{"formula": "AuSbTe2", "sg": "R3m", "case": "(11-20) surface, 6.2 Å film", "xc": "DFT (PBEsol)", "surface formation energy [J/m2]": 0.4}